First-principles data

We ran r²SCAN on Li2 Sr3 Tl1 [P-3m1] and found that its occupation n_6s per Tl atom is 1.7, its normalized first moment of the occupied Tl 6s projected density of states about EF is -6.36 eV, its occupation n_6p per Tl atom is 3.6 and its normalized first moment of the occupied Tl 6p projected density of states about EF is -0.93 eV.
We ran r²SCAN on La2Pd3Ga4Al [P-4m2] and found that its occupation n_5d per La atom is 2.0, its normalized first moment of the occupied La 5d projected density of states about EF is -2.30 eV, its occupation n_4f per La atom is 0.2, its normalized first moment of the occupied La 4f projected density of states about EF is -1.67 eV, its occupation n_4d per Pd atom is 9.2 and its normalized first moment of the occupied Pd 4d projected density of states about EF is -3.38 eV.
When Au4 Cu1 Sn1 Zn2 [R-3m] is calculated with r²SCAN, the occupation n_5s per Sn atom is 1.8, the normalized first moment of the occupied Sn 5s projected density of states about EF is -7.10 eV, the occupation n_5p per Sn atom is 3.0 and the normalized first moment of the occupied Sn 5p projected density of states about EF is -3.51 eV.
When P2 Pd8 Sb1 [C2/m] is calculated with r²SCAN, the occupation n_3p per P atom is 3.4 and the normalized first moment of the occupied P 3p projected density of states about EF is -5.41 eV.
When Cu5 Ir1 Zr6 [Cmmm] is calculated with r²SCAN, the occupation n_4d per Zr atom is 3.2, the normalized first moment of the occupied Zr 4d projected density of states about EF is -2.19 eV, the occupation n_5d per Ir atom is 7.9, the normalized first moment of the occupied Ir 5d projected density of states about EF is -3.51 eV, the occupation n_3d per Cu atom is 9.6 and the normalized first moment of the occupied Cu 3d projected density of states about EF is -3.33 eV.
When Ba2 O6 Pu1 U1 [I4/m] is calculated with r²SCAN+U, the occupation n_5p per Ba atom is 5.9, the VBM-referenced center of mass of the occupied Ba 5p partial DOS is -13.32 eV, the occupation n_6d per U atom is 1.6, the VBM-referenced center of mass of the occupied U 6d partial DOS is -4.90 eV, the occupation n_5f per U atom is 2.6 and the VBM-referenced center of mass of the occupied U 5f partial DOS is -2.54 eV.
We ran r²SCAN on Bi1 In2 Ti5 [I4/mmm] and found that its occupation n_3d per Ti atom is 3.0, its normalized first moment of the occupied Ti 3d projected density of states about EF is -1.23 eV, its occupation n_5s per In atom is 1.1, its normalized first moment of the occupied In 5s projected density of states about EF is -6.23 eV, its occupation n_5p per In atom is 2.5 and its normalized first moment of the occupied In 5p projected density of states about EF is -3.07 eV.
We ran r²SCAN on Ba1 Ga6 Pt4 [P-6m2] and found that its occupation n_4p per Ga atom is 2.1 and its normalized first moment of the occupied Ga 4p projected density of states about EF is -3.98 eV.
When Li2 Np1 Rb2 Se4 [C2/m] is calculated with r²SCAN+rVV10, the occupation n_4p per Rb atom is 6.0, the VBM-referenced center of mass of the occupied Rb 4p partial DOS is -10.55 eV, the occupation n_6d per Np atom is 2.3, the occupation n_5f per Np atom is 3.9, the VBM-referenced center of mass of the occupied Np 5f partial DOS is -0.66 eV and the occupation n_4p per Se atom is 4.9.
We ran r²SCAN on Ge2 Ir3 La1 [P6/mmm] and found that its occupation n_4s per Ge atom is 1.3, its normalized first moment of the occupied Ge 4s projected density of states about EF is -10.08 eV, its occupation n_4p per Ge atom is 2.7 and its normalized first moment of the occupied Ge 4p projected density of states about EF is -4.62 eV.
We ran r²SCAN on Ag1 Au2 Ba1 Zn1 [I-4m2] and found that its occupation n_5p per Ba atom is 6.0, its normalized first moment of the occupied Ba 5p projected density of states about EF is -13.81 eV, its occupation n_4d per Ag atom is 9.9, its normalized first moment of the occupied Ag 4d projected density of states about EF is -4.69 eV, its occupation n_5d per Au atom is 9.8 and its normalized first moment of the occupied Au 5d projected density of states about EF is -4.60 eV.
When Ca3 Eu1 I2 N2 [Pm] is calculated with r²SCAN, the occupation n_5d per Eu atom is 1.3, the VBM-referenced center of mass of the occupied Eu 5d partial DOS is -3.28 eV, the occupation n_4f per Eu atom is 6.9, the VBM-referenced center of mass of the occupied Eu 4f partial DOS is -0.14 eV, the occupation n_2p per N atom is 4.6 and the VBM-referenced center of mass of the occupied N 2p partial DOS is -2.62 eV.
We ran r²SCAN on Ge3 La2 Zn1 [Pmm2] and found that its occupation n_4s per Ge atom is 1.3, its normalized first moment of the occupied Ge 4s projected density of states about EF is -9.06 eV, its occupation n_4p per Ge atom is 2.9 and its normalized first moment of the occupied Ge 4p projected density of states about EF is -3.19 eV.
When C6H4N2O [P21/c] is calculated with r²SCAN+rVV10, the occupation n_2p per N atom is 2.9 and the VBM-referenced center of mass of the occupied N 2p partial DOS is -4.65 eV.
We ran r²SCAN+rVV10 on Br8 Eu1 Ga2 [C2/m] and found that its occupation n_5d per Eu atom is 1.0, its occupation n_4f per Eu atom is 7.0, its VBM-referenced center of mass of the occupied Eu 4f partial DOS is -0.04 eV, its occupation n_4s per Ga atom is 0.8, its VBM-referenced center of mass of the occupied Ga 4s partial DOS is -8.32 eV and its occupation n_4p per Ga atom is 1.4.
When Rh9 Si2 Y3 Zr3 [P-62m] is calculated with r²SCAN, the occupation n_3p per Si atom is 2.7 and the normalized first moment of the occupied Si 3p projected density of states about EF is -4.45 eV.